| Compound | Symmetry | Case | Functional | net atomic charge from Bader analysis for one Zr atom 3.8 Å from the center of the defect [e] | net atomic charge from Bader analysis for one O atom 4.6 Å from the center of the defect [e] | net atomic charge from Bader analysis for one O atom 5.0 Å from the center of the defect [e] |
|---|---|---|---|---|---|---|
| monoclinic ZrO2 | P21/c | scandium at the zirconium position adjacent to chlorine at the oxygen position, +2 charge state, on the oxygen site with 3 zirconium neighbors between 2.05 and 2.16 Å | DFT (r2SCAN) | 2.66 | -1.34 | -1.33 |